With rev-vdW-DF2, we obtain for the reaction cyclo[CH2CH2CHCHCH]* → CpH* + H* on Al/Sc-terminated Al3Sc(111) a r(C···H) of the scissile bond in the transition structure of 1.59 Å, an imaginary frequency of the transition state (magnitude, rigid slab) of 842 cm⁻¹, a q_Bader(ads) at the TS of -1.62 e and a zero-point energy correction to the forward activation energy of -0.18 eV.
With rev-vdW-DF2, we obtain for C2H5* → CH3CH* + H* on the Si-terminated Mo3Si(110) surface a r(C···H) of the scissile bond in the transition structure of 1.78 Å, an imaginary frequency of the transition state (magnitude, rigid slab) of 826 cm⁻¹, a q_Bader(ads) at the TS of -0.96 e and a zero-point energy correction to the forward activation energy of -0.16 eV.
With rev-vdW-DF2, we obtain for the surface reaction cyclo[CH2CH2CH2CH2CHCH]* → cyclo[CH2CH2CH2CHCHCH]* + H* over the Al-terminated (110) plane of Al3Ti a r(C···H) of the scissile bond in the transition structure of 1.52 Å, an imaginary frequency of the transition state (magnitude, rigid slab) of 1121 cm⁻¹, a q_Bader(ads) at the TS of -0.94 e and a zero-point energy correction to the forward activation energy of -0.19 eV.
With rev-vdW-DF2, we obtain for the reaction Ru(PhEt)* → Ru(cyclo[C(CHCH3)CHCHCHCHCH])* + H* on Ru(10-11) (PhEt: ethylbenzene) a r(C···H) of the scissile bond in the transition structure of 1.55 Å, an imaginary frequency of the transition state (magnitude, rigid slab) of 911 cm⁻¹, a q_Bader(ads) at the TS of 0.00 e and a zero-point energy correction to the forward activation energy of -0.18 eV.
Calculations on CH3CH2CH2CH3(ads) → CH3CH2CH2CH2(ads) + H(ads) on RhAl(110) with mixed Al/Rh termination with rev-vdW-DF2 yield a r(C···H) of the scissile bond in the transition structure of 1.67 Å, an imaginary frequency of the transition state (magnitude, rigid slab) of 877 cm⁻¹, a q_Bader(ads) at the TS of -0.15 e and a zero-point energy correction to the forward activation energy of -0.12 eV.
With rev-vdW-DF2, we obtain for the reaction CH3CH2CH2CH* → CH3CH2CH2C* + H* on Al-terminated RuAl(100) a r(C···H) of the scissile bond in the transition structure of 1.95 Å, an imaginary frequency of the transition state (magnitude, rigid slab) of 579 cm⁻¹, a q_Bader(ads) at the TS of -1.77 e and a zero-point energy correction to the forward activation energy of -0.15 eV.
Calculations on the reaction CH2CHCCH* → CHCHCCH* + H* on Rh(211) with rev-vdW-DF2 yield a r(C···H) of the scissile bond in the transition structure of 1.59 Å, an imaginary frequency of the transition state (magnitude, rigid slab) of 781 cm⁻¹, a q_Bader(ads) at the TS of -0.49 e and a zero-point energy correction to the forward activation energy of -0.13 eV.
Calculations on the reaction iPr-dad* → CH3CH(CH3)NCHCNCH(CH3)CH3* + H* on Si-terminated NiSi2(111) (iPr-dad: 1,4-diisopropyl-1,4-diazabutadiene) with rev-vdW-DF2 yield a r(C···H) of the scissile bond in the transition structure of 1.48 Å, an imaginary frequency of the transition state (magnitude, rigid slab) of 1061 cm⁻¹, a q_Bader(ads) at the TS of -1.58 e and a zero-point energy correction to the forward activation energy of -0.18 eV.
Calculations on the CH4* → CH3* + H* step on an Mo(110) surface pre-dosed with 5.3 CH3 per nm² (1.12 nm² cell) with rev-vdW-DF2 (remark: the barrier may be too high, as the path starts above the reactants' lowest state) yield a r(C···H) of the scissile bond in the transition structure of 1.50 Å, an imaginary frequency of the transition state (magnitude, rigid slab) of 1064 cm⁻¹, a q_Bader(ads) at the TS of -0.39 e and a zero-point energy correction to the forward activation energy of -0.14 eV.
With rev-vdW-DF2, we obtain for the loss of one H atom from adsorbed CH2NCH to the Ir(111) surface, leaving CHNCH* and H* a r(C···H) of the scissile bond in the transition structure of 1.47 Å, an imaginary frequency of the transition state (magnitude, rigid slab) of 630 cm⁻¹, a q_Bader(ads) at the TS of -0.20 e and a zero-point energy correction to the forward activation energy of -0.15 eV.
With rev-vdW-DF2, we obtain for the reaction Cu(hfac)2* → Cu(CF3C(O)CC(CF3)O)(hfac)* + H* on Al-terminated θ-CuAl2(001) precovered with 3.8 C2H5 per nm² (1.83 nm² cell, hfac: hexafluoroacetylacetonate) (remark: the barrier may be too high, as the path starts above the reactants' lowest state; the layer rearranges into a higher form than its reference, and a lower one may exist) a r(C···H) of the scissile bond in the transition structure of 1.70 Å, an imaginary frequency of the transition state (magnitude, rigid slab) of 262 cm⁻¹, a q_Bader(ads) at the TS of -5.52 e and a zero-point energy correction to the forward activation energy of -0.19 eV.
Calculations on CH2CHCHCCCH2(ads) → CH2CCCHCHCH(ads) + H(ads) on IrAl(110) with mixed Al/Ir termination with rev-vdW-DF2 yield a r(C···H) of the scissile bond in the transition structure of 1.48 Å, an imaginary frequency of the transition state (magnitude, rigid slab) of 672 cm⁻¹, a q_Bader(ads) at the TS of -1.05 e and a zero-point energy correction to the forward activation energy of -0.15 eV.
With rev-vdW-DF2, we obtain for the reaction Ni(acac)2* → Ni(CH3C(O)CHC(CH2)O)(acac)* + H* on Ni/Si-terminated NiSi(111) precovered with 2.6 Si per nm² (1.54 nm² cell, acac: acetylacetonate) a r(C···H) of the scissile bond in the transition structure of 1.49 Å, an imaginary frequency of the transition state (magnitude, rigid slab) of 1146 cm⁻¹, a q_Bader(ads) at the TS of -2.21 e and a zero-point energy correction to the forward activation energy of -0.14 eV.
Calculations on the loss of one H atom from adsorbed CH3NC(CH3)NC to the Ni(111) surface, leaving CH2NC(CH3)NC* and H* with rev-vdW-DF2 yield a r(C···H) of the scissile bond in the transition structure of 1.54 Å, an imaginary frequency of the transition state (magnitude, rigid slab) of 986 cm⁻¹, a q_Bader(ads) at the TS of -0.64 e and a zero-point energy correction to the forward activation energy of -0.19 eV.
With rev-vdW-DF2, we obtain for CH3CH2CH2C(ads) → CH3CH2CHC(ads) + H(ads) on CoSi(100) with mixed Co/Si termination a r(C···H) of the scissile bond in the transition structure of 1.83 Å, an imaginary frequency of the transition state (magnitude, rigid slab) of 431 cm⁻¹, a q_Bader(ads) at the TS of -1.09 e and a zero-point energy correction to the forward activation energy of -0.14 eV.
With rev-vdW-DF2, we obtain for the conversion of adsorbed W(CH3)2 and adsorbed oxygen into adsorbed W(CH2)(CH3) and adsorbed OH on W(110) a r(C···H) of the scissile bond in the transition structure of 1.69 Å, a H–O distance in the transition state, forming bond of 1.15 Å, an imaginary frequency of the transition state (magnitude, rigid slab) of 1002 cm⁻¹, a q_Bader(ads) at the TS of -1.48 e and a zero-point energy correction to the forward activation energy of -0.14 eV.